First-principles data

Within HSE06 ΔSCF on HSE06+D3(BJ) geometries, a Se atom (bonded to 3 W at 2.50 Å; 3.5 Å from the defect's centre; 1.4 Å into the monolayer WSe2 from the other interface) at a Se vacancy (charge -1; spin moment 1 μB; 1.6 Å into the monolayer WSe2 from the interface) in a stack of monolayer WSe$_{2}$ capped with amorphous HfO$_{2}$ (remark: atoms' shifts narrowly missed their lab check; one small model of the interface; the mean of any spin-split line) is found to have an E$_{B}$(Se 3d, with defect) − E$_{B}$(Se 3d, same atom without defect) of -0.51 eV.